DFT results

formula & symmetry & system & theory & remark & result \\
\hline
1.3×10²¹ cm⁻³ Se-doped SiC (polytype 4H, P63mc, Si-site dopant fraction 2.78%) & - & neutral dopants periodically arranged on quasi-cubic sites (4 C neighbors, symmetry 3m), undoped lattice constants from r2SCAN, SOC omitted & LAK on r2SCAN geometries & not checked against measurements; another form is close in energy, and other methods may prefer it; other states lie between the host-like edges & theoretical Δ(EC − EV) on doping for the host-like band edges -0.074 eV \\
α-cristobalite SiO2(101) with 4.9 single silanols per nm² & - & band of the bend of OH bonded to Zr (mixed with the motion of the slab's own bonds; torsion of OH bonded to Si; one mode per cell) at the reacting site before the step Zr-O-H* + HfCl4 → Zr-O-HfCl3* + HCl (earlier: ZrCl4 binds at O-H and loses Cl as HCl, then H2O replaces the grafted group's Cl with OH, releasing HCl (three times)), 1.6 nm² cell & rev-vdW-DF2 & such values missed their lab check in r2SCAN+rVV10; less sure, as it couples to atoms that were held & harmonic wavenumber 626 cm^-1 \\
cubic InP & F-43m, No. 216 & diffusion of interstitial N, path: the lowest for long-range travel, charge +1 & DFT (PBEsol) & a change of spin could lower the barrier; a rival form or path lies close; the same calculation in r2SCAN missed its lab check & migration volume (positive if pressure raises the barrier) -2.0 Å^3; minimum ∂Em/∂ε_biax over orientations, (001) plane, tensile strain positive -49 meV/%; highest slope of migration energy vs. tensile biaxial strain in the (001) plane among hop orientations 119 meV/%; smallest signed change in migration barrier per unit tensile strain over all orientations, uniaxial stress along [110] -24 meV/%; max. dE_m/dε over orientations (uniaxial stress ∥ [110], tensile ε > 0) 68 meV/% \\
rocksalt TiN & Fm-3m, No. 225 & S on the Ti site (STi) & r2SCAN meta-GGA & not checked against measurements & lowest eigenvalue of the elastic dipole tensor (positive for lattice expansion) 5.0 eV; second-largest principal component of the elastic dipole tensor (positive if the defect expands the lattice) 5.0 eV; elastic dipole tensor, max. principal value (> 0 for expansion) 10.7 eV \\
near-interface V_S–N defect in an a-SiO2/ML MoS2 stack & - & z = 1.5 Å into the MoS2 monolayer, with z = 0 at interface 1 & HSE06+D3(BJ) & one site in one model; not checked against measurements & binding energy with respect to atomic N (positive = exothermic binding), q = +1 → +1 6.00 eV; binding energy with respect to atomic N (positive = exothermic binding), q = 0 → 0 5.86 eV; binding energy relative to a free N atom, positive if bound, Fermi level at the valence-band top of 1L MoS2 5.95 eV; energy to remove the bound N as a free atom, with EF at mid-gap in monolayer MoS2 6.11 eV \\
amorphous In-Ga-Zn oxide (In:Ga:Zn = 1:1:4) & - & O atom (bonded to 1 In, 1 Ga and 1 Zn; 2.64 Å from the defect) at an O vacancy holding two H (charge 0; as two H on metals; the missing O was bonded to 2 In and 2 Zn; nearest metals In at 2.0 Å, Zn at 2.1 Å, Zn at 2.2 Å, In at 2.9 Å and Ga at 3.1 Å) & r2SCAN meta-GGA & such values missed their lab check; a learned potential made the glass & ¹⁷O quadrupolar coupling constant C_Q 4.92 MHz; electric-field-gradient (EFG) asymmetry η 0.11 \\
amorphous In-Ga-Zn oxide (In:Ga:Zn = 3:1:1) & - & In atom (with a share of the trapped electrons; neighbours O at 2.12, 2.23, 2.25 and 2.28 Å; H at 2.03 Å; nearest metal Ga at 2.76 Å; 1.98 Å from the defect) at an O vacancy with one H 2.8 Å away (charge -1; as H on metal; the missing O was bonded to 3 In and 1 Ga; the metals nearest to the vacant site are Ga at 1.4 Å, In at 2.0 Å, In at 2.5 Å, In at 3.6 Å and Ga at 3.9 Å) & r2SCAN ΔSCF & not checked against measurements; a learned potential made the glass; metals trap two of the electrons, and in HSE06 such forms are almost never as stable as charge +1; without the cell's charged background, about 0.2 eV higher per unit of positive charge & In 3d chemical shift in binding energy, referenced to the average of all In sites in the defect-free film -0.20 eV \\
elimination of one N(CH3)2 ligand from surface-bound Mo((CH3)3CN)2(N(CH3)2)2, leaving Mo((CH3)3CN)2(N(CH3)2)* and N(CH3)2* on Mo(321) with a 16.2 B/nm² precoverage & - & 1.67 nm² of surface per periodic cell & harmonic transition-state theory on optB88-vdW//rev-vdW-DF2 & the same calculation in rev-vdW-DF2 missed its lab check on clean surfaces' barriers; an adsorbed state may be short-lived; may be too fast, as any rise to the separated fragments isn't counted & decadic logarithm of the forward rate coefficient in s⁻¹ at 200 °C 11.1; decadic logarithm of the forward rate coefficient in s⁻¹ at 300 °C 11.5; decadic logarithm of the forward rate coefficient in s⁻¹ at 400 °C 11.7 \\
bare Pt(111) & - & ordered monolayer of the alkyne C6H10 (R-C≡CH → RCC* + ½ H2, R = butyl), 4.28 molecules per nm², 2 per cell & r2SCAN+rVV10 on rev-vdW-DF2 geometries & not checked against measurements; includes a rearrangement of the surface & ΔE_rxn per molecule (vs uncoated surface + gas, negative if favourable) -1.80 eV \\
amorphous oxide of Ga and Zn in the atomic ratio 5:1 & - & O atom (bonded to 1 Ga and 2 Zn; 3.24 Å from the defect) at interstitial H (charge -1; as a hydroxyl; nearest metals Ga at 2.3 Å, Ga at 2.4 Å, Ga at 2.4 Å, Zn at 2.7 Å and Ga at 3.1 Å) & HSE06 on r2SCAN geometries & such values missed their lab check; a learned potential made the glass; metals trap two of the electrons; includes a lasting rearrangement of the glass & ¹⁷O quadrupolar coupling constant C_Q 5.20 MHz \\
MgO & Fm-3m & Al on Mg's site next to Ti on Mg's site, charge +1, spin 1, about C2v symmetry, nucleus: Al with 6 O at 1.95 to 1.97 Å, part of the defect, 3.0 Å from the atom with the most spin & r2SCAN on HSE06 geometries & the isotropic part lacks core polarization & isotropic ²⁷Al HFCC 13.3 MHz; axial part b of the aluminum-27 hyperfine interaction (A∥ = A_iso + 2b) 0.62 MHz \\
alpha-Al2O3 & R-3c & As on Al's site, net spin 1 μB at charge -3 and 0 μB at charge -4, in a metastable form at charge -4 & DD-r2SCAN & one charge is never the lowest (negative U); an unsure charge correction; such values missed their lab check & Franck-Condon photoionization energy for electron release from charge -4 3.52 eV; vertical emission energy for radiative hole capture at charge state -4 6.63 eV \\
rhombohedral LaAlO3 & R-3c, No. 167 & H-F pair (H_i–F_O), charge 0, C1 symmetry, local vibrational mode: the 3rd highest of 3 & r2SCAN meta-GGA & less sure, as it changed much in a smaller cell & harmonic wavenumber 1284 cm^-1; harmonic frequency with the defect's H replaced by D 937 cm^-1 \\
Cu2Al3 & P-3m1, No. 164 & interstitial Cl (Cl_i), forcing a single Cu atom off its regular site & DFT (PBEsol) & not checked against measurements; a lower pair with a displaced host atom isn't counted & formation energy relative to the most stable Cl site in the extreme Cu-rich limit, where a native defect has zero formation energy 0.00 eV; formation energy relative to the most stable Cl site in the extreme Al-rich limit, where a native defect has zero formation energy 0.26 eV; defect formation energy relative to the lowest-energy Cl site, with chemical potentials halfway between their extremes 0.06 eV \\
the gas-phase dissociative electron attachment e⁻ + MnEt(CO)5 → Mn(CO)5⁻ + C2H5 & - & - & ωB97M-V//ωB97X-D3(BJ) & not checked against measurements; far from the other functionals; the double hybrid and the other functionals disagree & thermochemical onset at 0 K -0.41 eV \\
Si₂Ge≡Ge• centre near the SiO2/relaxed Si0.5Ge0.5(001) interface & - & 1.4 Å into the Si0.5Ge0.5 from interface 1, total charge 0, reaction: Ge• + HF → Ge-F + H & LC-ωPBE & one path at one site in one model; the released atom ends up bonded, not free; not checked against measurements & energy of the reaction-path starting point relative to the neutral dangling bond and HF at infinite separation -0.05 eV; apparent reaction barrier measured from the isolated neutral dangling bond and gaseous HF 1.88 eV; energy of the reaction-path end point relative to the neutral dangling bond and HF at infinite separation 0.49 eV \\